Calculated properties

We ran r2SCAN + Boltzmann transport with a constant relaxation time on rhombohedral Ni3C (at the r2SCAN equilibrium geometry) (remark: this method missed its lab check on Hall coefficients for a constant mean free path) and found that its ordinary Hall coefficient for B ∥ a and ωcτ ≪ 1 at 295 K (RH < 0 for electrons) is -1.04 ×10⁻¹⁰ m³/C, its 295 K low-field ordinary Hall coefficient (B along c, electrons negative, holes positive) is 1.72 ×10⁻¹⁰ m³/C and its orientationally averaged weak-field ordinary Hall coefficient at 295 K is -0.120 ×10⁻¹⁰ m³/C.
When Sr2Rh5B4 (Fmmm) (r2SCAN structure, axes a < b < c) is calculated with r2SCAN + Boltzmann transport with a constant mean free path (remark: this method missed its lab check), the ordinary Hall coefficient for B ∥ a and ωcτ ≪ 1 at 295 K (RH < 0 for electrons) is 2.05 ×10⁻¹⁰ m³/C, the low-field ordinary Hall constant at 295 K for a field applied along the b direction (positive if hole-like) is 6.25 ×10⁻¹⁰ m³/C, the 295 K low-field ordinary Hall coefficient (B along c, electrons negative, holes positive) is 5.61 ×10⁻¹⁰ m³/C and the orientationally averaged weak-field ordinary Hall coefficient at 295 K is 4.64 ×10⁻¹⁰ m³/C.